Calculated properties

* Au1 Ca2 Ga4 Pd3 (space group P-4m2), neutral palladium-site vacancy (VPd) (4-fold site), 30-atom cell: r2SCAN meta-GGA near-Fermi-level density of states (DOS, window half-width ≈ 0.4 eV) 0.465 states/eV per atom
* Au1 Ba1 In1 Zn1 (space group R3m): PET-MAD-S 1.6 (machine-learned potential) elastic constant C$_{44}$ 19.11 GPa, ν$_{H}$ 0.311, polycrystalline longitudinal elastic wave velocity v$_{l}$ 3.162 km/s, v$_{t}$ (polycrystal) 1.657 km/s, Θ$_{D}$ (elastic) 182.3 K
* CsCl-type CaPd, (110) facet, 9.8 Å film: HSE06 hybrid DFT computed band gap 0.00 eV
* zinc-blende InSb (space group F-43m), palladium substituting for indium (PdIn), 1 in 16: DFT (PBEsol) (remark: doubtful) ΔE$_{sub}$ 0.56 eV
* Bi2S2Se (space group R-3m), sheet, 2 layers: DFT-LDA valence band maximum below the vacuum level 6.10 eV
* GaAl4P2As3 (space group Cm), In substituting for Al (site 3 of 4), 1 in 12: HSE06 hybrid DFT computed largest gap near E$_{F}$ 2.167 eV, computed E$_{gap}$ (HOMO-LUMO) 2.167 eV
* In3 N1 P2 (space group P3m1), neutral nitrogen-site vacancy (VN), under +0.8% of biaxial strain in the (0001) plane ({111} on the underlying cubic axes), 24-atom cell: DFT (PBEsol) computed E$_{gap}$ (HOMO-LUMO) 0.000 eV
* Ga6P5Sb (space group Cm): r2SCAN meta-GGA (remark: doubtful) electron effective mass m* 0.27 m0
* Ge2 Ni1 Ti1 (space group P4/nmm), (100) facet, 11.0 Å film: r2SCAN meta-GGA surface energy per unit area 1.70 J/m2
* ordered Ta$_{0.75}$Nb$_{0.25}$Co$_{3}$ (space group P-6m2): r2SCAN meta-GGA length of lattice vector a 5.116 angstrom, lattice constant c 8.230 angstrom
* Hf2Al2Si2C5 (space group R3m), Cd substituting for Al (3-fold site), 1 in 8: mBEEF (remark: doubtful: it includes the strain energy of another functional's geometry) ΔE$_{sub}$ 4.54 eV
* Al4 Pt2 Ta1 Ti1 (space group Pmm2): vdW-DF near-Fermi-level density of states (DOS, window half-width ≈ 0.4 eV) 0.656 states/eV per atom